With GFN1-xTB (tight binding), we obtain for SnGe5Si8 (space group R3m) a mean density of states in a window of roughly ±0.4 eV centred on E_F of 0.102 states/eV per atom.
Calculations on Bi substituting for Sn (4-fold site) in Ca2Rh4GaSn3 (space group C222) (1 in 9) with DFT-r2SCAN yield a mean density of states in a window of roughly ±0.4 eV centred on E_F of 0.470 states/eV per atom.
With DFT-HSE06, we obtain for an Au substitutional on Al (12-fold site) in epsilon-Fe5Al8 (1 in every 16 substituted) a mean density of states in a window of roughly ±0.4 eV centred on E_F of 0.265 states/eV per atom, a spin polarization near E_F of -9.48 % and a maximum atom-resolved spin moment of 2.708 μB.
Calculations on a neutral Ir antisite on the vanadium site (site 2 of 5) in V14MoIr (space group P4/mmm) (calculated in a cell of 32 atoms) with DFT-HSE06 yield a mean density of states in a window of roughly ±0.4 eV centred on E_F of 0.912 states/eV per atom.
Calculations on a neutral Ir vacancy in HfIr3B4 (space group P-3) (48-atom cell) with r²SCAN+SOC yield a mean density of states in a window of roughly ±0.4 eV centred on E_F of 0.226 states/eV per atom.
With DFT-r2SCAN, we obtain for La2Zn6Ge3 (space group P-62m) a mean density of states in a window of roughly ±0.4 eV centred on E_F of 0.150 states/eV per atom.
Calculations on a neutral Ti antisite on the Al site (next to 4 Al, 4 Nb and 4 Ti) in Ti2NbRuAl4 (space group Pmmm) (calculated in a cell of 32 atoms) with DFT-r2SCAN yield a mean density of states in a window of roughly ±0.4 eV centred on E_F of 0.638 states/eV per atom.
With DFT-HSE06, we obtain for Ni substituting for Co in CoPtGeSi (space group Pmc21) (1 in 8) a mean density of states in a window of roughly ±0.4 eV centred on E_F of 0.147 states/eV per atom.
With DFT-r2SCAN, we obtain for Sr2CaNi7B2 (space group C2/m) a mean density of states in a window of roughly ±0.4 eV centred on E_F of 0.360 states/eV per atom.
With DFT-PBEsol, we obtain for a neutral C antisite on the N site (site 1 of 2) in Zr4Nb2C3N3 (space group C2/m) (calculated in a cell of 36 atoms) a mean density of states in a window of roughly ±0.4 eV centred on E_F of 0.278 states/eV per atom.
Calculations on an Ag substitutional on As in luzonite Cu3AsS4 (1 in every 4 substituted) with DFT-HSE06 yield a mean density of states in a window of roughly ±0.4 eV centred on E_F of 0.264 states/eV per atom.
With DFT (LDA), we obtain for SrCoSi (space group P4/nmm) a mean density of states in a window of roughly ±0.4 eV centred on E_F of 0.651 states/eV per atom.
With DFT-PBEsol, we obtain for a neutral vacancy on the Sn sublattice in Sr4Sn2Bi5 (space group P-1) (calculated in a cell of 33 atoms) a mean density of states in a window of roughly ±0.4 eV centred on E_F of 0.471 states/eV per atom.
Calculations on a neutral Ge interstitial in LaGeI (space group P-3m1) (calculated in a cell of 24 atoms) with rVV10 yield a mean density of states in a window of roughly ±0.4 eV centred on E_F of 0.336 states/eV per atom.
Calculations on a Ge substitutional on Al in Y6Al2O (space group Fm-3m) (12.5% Ge substitution) with DFT-r2SCAN yield a mean density of states in a window of roughly ±0.4 eV centred on E_F of 0.885 states/eV per atom.
Calculations on NbVB2 (space group I4_1md) with DFT-HSE06 yield a mean density of states in a window of roughly ±0.4 eV centred on E_F of 0.246 states/eV per atom and a mixing enthalpy with respect to I41/amd VB and I41/amd NbB of 53.75 meV/atom.
With vdW-DF-cx, we obtain for a neutral vacancy on the Au sublattice in Ta4AuSiC2 (space group P-6m2) (calculated in a cell of 32 atoms) a mean density of states in a window of roughly ±0.4 eV centred on E_F of 0.461 states/eV per atom.
Calculations on a Ge substitutional on Si (6-fold site) in Ti2MoC2Si (space group P3m1) (1 in every 8 substituted) with mBEEF yield a mean density of states in a window of roughly ±0.4 eV centred on E_F of 0.393 states/eV per atom.
Calculations on ordered Ta0.5Nb0.5W (space group P4mm) with DFT-PBEsol yield a mean density of states in a window of roughly ±0.4 eV centred on E_F of 0.666 states/eV per atom and a mixing enthalpy with respect to P4/nmm NbW and P4/nmm TaW of -0.962 meV/atom.
With MS-PBEl, we obtain for a neutral Pd vacancy (11-fold site) in Pd5AuIn3 (space group P63/mcm) (36-atom cell) a mean density of states in a window of roughly ±0.4 eV centred on E_F of 0.354 states/eV per atom.
Calculations on Ti3WMo2B4 (space group Amm2) with DFT-PBEsol yield a mean density of states in a window of roughly ±0.4 eV centred on E_F of 0.374 states/eV per atom.
Calculations on a neutral Ag antisite on the Al site (next to 2 Ag, 6 Al and 4 Cu) in Ag2CuAl2 (space group Imm2) (calculated in a cell of 35 atoms) with DFT-HSE06 yield a mean density of states in a window of roughly ±0.4 eV centred on E_F of 0.244 states/eV per atom.
Calculations on CrAu12In3 (space group P4/mmm) with r²SCAN+rVV10 yield a mean density of states in a window of roughly ±0.4 eV centred on E_F of 0.343 states/eV per atom, a spin polarization near E_F of -1.13 % and a maximum atom-resolved spin moment of 4.018 μB.
With SOGGA, we obtain for a neutral C interstitial in ordered Hf0.2Zr0.8C (space group I4/mmm) (calculated in a cell of 50 atoms) a mean density of states in a window of roughly ±0.4 eV centred on E_F of 0.174 states/eV per atom.
With DFT-r2SCAN, we obtain for SrRuSi3 (space group I4mm) a mean density of states in a window of roughly ±0.4 eV centred on E_F of 0.468 states/eV per atom.
With r²SCAN+SOC, we obtain for fluorite-type AuIn2 a mean density of states in a window of roughly ±0.4 eV centred on E_F of 0.330 states/eV per atom.
Calculations on a neutral Rh vacancy in ZrRhZnIn (space group F-43m) (32-atom cell) with AM05 yield a mean density of states in a window of roughly ±0.4 eV centred on E_F of 0.419 states/eV per atom.
Calculations on a neutral In antisite on the As site in InGa2N2As (space group P3m1) (calculated in a cell of 24 atoms) with DFT-r2SCAN yield a mean density of states in a window of roughly ±0.4 eV centred on E_F of 0.078 states/eV per atom.
Calculations on a Ni substitutional on Ti (6-fold site) in ε-titanium monoxide (1 in every 18 substituted) with DFT-HSE06 yield a mean density of states in a window of roughly ±0.4 eV centred on E_F of 0.111 states/eV per atom, a spin polarization near E_F of -0.26 %, a cell spin magnetic moment of 1.637 μB and a maximum atom-resolved spin moment of 1.208 μB.
Calculations on a Mo substitutional on Fe (next to 4 Fe and 4 Ge) in Fe3Ge (space group Fm-3m) (1 in every 24 substituted) with DFT-PBEsol yield a mean density of states in a window of roughly ±0.4 eV centred on E_F of 0.869 states/eV per atom, a spin polarization near E_F of -4.56 %, a cell spin magnetic moment of 40.37 μB and a maximum atom-resolved spin moment of 2.572 μB.
With DFT-HSE06, we obtain for Ga13C2 (space group R-3m) a mean density of states in a window of roughly ±0.4 eV centred on E_F of 0.259 states/eV per atom.
With MS2, we obtain for ZrRu35 (space group P-6m2) a mean density of states in a window of roughly ±0.4 eV centred on E_F of 0.827 states/eV per atom.